SiHN(CH₃)₂_ads on molybdenum (111)
functional: rev-vdW-DF2
net Bader charge of the adsorbate: -0.60 e
ΔΦ_ads at an area of 1.2 nm² per adsorbate: -0.42 eV
highest-frequency harmonic mode of the adsorbate: 2980 1/cm

CH₂_ads on rhodium (211)
functional: rev-vdW-DF2
net Bader charge of the adsorbate: -0.20 e
ΔΦ_ads at an area of 1.07 nm² per adsorbate: -0.08 eV
highest-frequency harmonic mode of the adsorbate: 3002 1/cm

adsorbed CO₂ on alpha-quartz SiO₂(0001), 9.7 geminal SiOH/nm², undissociated, 0.70 molecules/nm²
functional: r2SCAN+rVV10
net Bader charge of the adsorbate: -0.01 e
VL shift upon adsorption: -0.01 eV

Ru(0001) with adsorbed AsH₃ and no other surface species or termination layer, undissociated, 0.99 molecules/nm²
functional: r2SCAN+rVV10
remark: at best metastable, as a reacted form is lower in r2SCAN+rVV10
net Bader charge of the adsorbate: 0.17 e
adsorbate-induced work-function shift, Δφ: -0.65 eV

adsorption system of GaF₃ on hydroxylated Al₂O₃(0001) (α phase), 15.3 bridging OH nm^-2, undissociated, 0.73 molecules/nm²
functional: r2SCAN+rVV10
net Bader charge of the adsorbate: -0.16 e
VL shift upon adsorption: 1.00 eV

Si(OEt)4 adsorbed on bare monoclinic HfO2(-111), coverage 0.76 per nm², intact
functional: r2SCAN+rVV10
net Bader charge of the adsorbate: 0.11 e
VL shift upon adsorption: -1.12 eV

NH on NH-precovered Ir(211) (precoverage 9.1 nm⁻²), slab area 1.09 × 10⁻¹⁴ cm² per cell
functional: rev-vdW-DF2
net Bader charge of the adsorbate: -0.52 e
ΔWF on adsorption: 0.04 eV
highest-frequency harmonic mode of the adsorbate: 3315 1/cm

GaCl₃ on mono-H-terminated Si(100)-(2×1), both dimer atoms carrying one H each, undissociated, 0.85 molecules/nm²
functional: r2SCAN+rVV10
remark: at best metastable, as a reacted form is lower in r2SCAN+rVV10
net Bader charge of the adsorbate: -0.14 e
VL shift upon adsorption: 0.66 eV